With r²SCAN, we obtain for a Ga atom (bonded to 4 O; 3.92 Å from the defect) at an O vacancy (charge 0; the missing O was bonded to 1 Ga and 2 Zn; nearest metals Zn at 1.5 Å, Ga at 1.7 Å, Zn at 1.9 Å, Zn at 3.2 Å and Zn at 3.5 Å) in a-InGaZnO4 obtained at a quenching rate of 3 K ps⁻¹ (remark: not checked against measurements; a learned potential made the glass; with the core hole its sign may differ) an initial-state chemical shift of the Ga 1s binding energy from its mean in the defect-free film of 0.41 eV and a ΔE_B(Ga 1s, initial state) with respect to the same site in the defect-free cell of -0.12 eV.